Simulation summary

Q: What does PBEsol give for tetragonal CsKNa2Te2 (space group P4mm)?
A: The polarization-averaged long-wavelength refractive index is 2.107.